[DFT-r2SCAN] BaB₂S₄ in I422, No. 97: magnetic moment = 0.00 μB per atom
[DFT-r2SCAN] AgBi₂MgO₆ in R3, No. 146: formation enthalpy = -1.18 eV per atom
[DFT-HSE06] MgSn2WO6 in R3: calculated bandgap = 2.02 eV
[r2SCAN+U] K₃CoO₄ in I4̄2m, No. 121: mass density = 2.77 g cm⁻³, E_hull (compound itself excluded from the hull) = 102 meV/atom